DFT results

Crystal  Space group  System  Method  Remark  Substitution energy [eV]
MgLa3Al2  P-3m1  point defect Sr_La (next to 4 Al and 4 Mg), substitution level 1/18  PET-MAD-S 1.6 (machine-learned potential)  -  0.36
aluminum diboride (AlB2)  P6/mmm  point defect Ag_Al, substitution level 1/24  r2SCAN+rVV10  doubtful  2.01
D019 WIr3  P63/mmc  point defect Mg_Ir, substitution level 1/18  vdW-DF3-opt1  doubtful: it includes the strain energy of another functional's geometry  0.80
ZrSn3S4Se4  C2/m  point defect I_S (next to 2 Sn and 1 Zr), substitution level 1/8  DFT-LDA  doubtful: it includes the strain energy of another functional's geometry  -0.37